[r²SCAN with spin–orbit coupling] Zr₃PbO₄F₆ [Fm-3m, #225], free carriers (electrons): (S²σ/τ)_max at T = 300 K = 14 ×10¹⁰ W/(m K² s), (S²σ/τ)_max at T = 600 K = 21 ×10¹⁰ W/(m K² s), (S²σ/τ)_max at T = 900 K = 21 ×10¹⁰ W/(m K² s)
[HSE06 with spin–orbit coupling] VCu₃SeS₃ [R3m, #160], free carriers (electrons): (S²σ/τ)_max at T = 300 K = 18 ×10¹⁰ W/(m K² s), (S²σ/τ)_max at T = 600 K = 33 ×10¹⁰ W/(m K² s), (S²σ/τ)_max at T = 900 K = 38 ×10¹⁰ W/(m K² s)